DFT results

When the reaction Ru(CH3)Cp(CO)2* + H* → RuCp(CO)2* + CH4* on Ru(0001) is calculated with harmonic transition-state theory on rev-vdW-DF2 (remark: this method missed its lab check on barriers; the path may rise further; only an estimate, as no saddle converged), the lg(kf/s⁻¹) at 200 °C, site-normalised, unit coverages is 0.0, the lg(kf/s⁻¹) at 300 °C, site-normalised, unit coverages is 2.4, the lg(kf/s⁻¹) at 400 °C, site-normalised, unit coverages is 4.0 and the log10 of the reverse reaction rate per site in s⁻¹ at unit coverages and 300 °C is -6.7.

We ran harmonic transition-state theory on r²SCAN+rVV10//rev-vdW-DF2 on AlBr* → Al* + Br* on Mo(111) (remark: the same calculation in rev-vdW-DF2 missed its lab check on barriers) and found that its decadic logarithm of the forward rate coefficient in s⁻¹ at 200 °C is 11.0, its decadic logarithm of the forward rate coefficient in s⁻¹ at 300 °C is 11.2, its decadic logarithm of the forward rate coefficient in s⁻¹ at 400 °C is 11.4, its log10 of the reverse reaction rate per site in s⁻¹ at unit coverages and 300 °C is 5.8 and its log10 of the fraction of gas-phase collisions with the surface that lead to reaction at 300 °C is 0.0.